DFT results

PBE+D3(BJ) gives ordered Sn₀.₂₅Ge₀.₇₅ in R3m, no. 160 (-1% biaxial strain in the (11-20) plane) a volume of 25.9 A^3/atom.

PBE+U predicts that FeCr₂PtO₆ in Cmmm, no. 65 has a lattice constant a of 7.282 Å, a cell length b of 9.950 Å and a c lattice constant of 3.074 Å.

GGA-PBE predicts that CaSrZrSnO₆ in P4/mmm, no. 123 has an effective mass of electrons of 0.33 m_e.

GGA-PBE gives In₂Ga₂Al₃Sb₇ in I4̄m2, no. 119 (remark: doubtful: the gap is so narrow that the bands may be inverted) a hole eff. mass (directional harmonic avg.) of 0.042 m_e.